Computed values

NbSiP [P4/nmm, No. 129] by r²SCAN => average volume per atom 15.2 Å³/atom
SrNiZnSi [Cmcm, No. 63] by r2SCAN, for the best-conducting or the mean polarisation (remark: above a zero of ε1 at 4.12 eV that is too damped to count) => lowest plasmon resonance energy (max-conductivity or avg. polarization) 12.90 eV